Crystal  Symmetry  Functional  Calculated band gap [eV]
MgNi5P2  Immm  HSE03  0.00